Na3AuO2 (space group R-3c) by GGA-PBE → E_f -1.05 eV per atom
CoNiPI (space group P3m1) by GGA-PBE → E_f 0.01 eV per atom
Sb2POI (space group P4/nmm) by LDA → E_f -0.65 eV per atom
Hf2TiO6 (space group P-3m1) by GGA-PBE (remark: doubtful: it includes the strain energy of another functional's geometry) → E_f -3.26 eV per atom
PbC3O8 (space group Cmmm) by GGA-PBE → E_f 0.06 eV per atom
CuAsTe2 (space group P-4m2) by SevenNet-0 (machine-learned potential) → E_f -0.02 eV per atom
Ga2PBr (space group R3m) by LDA → E_f -0.34 eV per atom
Ta3SiC4 (space group P-43m) by MS2 (remark: doubtful: it includes the strain energy of another functional's geometry) → E_f 0.20 eV per atom
V3Mn (space group Cmmm) by GGA-PBEsol (remark: doubtful: it includes the strain energy of another functional's geometry) → E_f -0.10 eV per atom
W2SSe3 (space group P-6m2) by PBE+D3(BJ) → E_f -0.66 eV per atom
P2O3 (phosphorus(III) oxide), two-dimensional crystal by GGA-PBE → E_f -1.43 eV per atom
Ti3IrSi4 (space group Pm) by GGA-PBEsol → E_f -0.71 eV per atom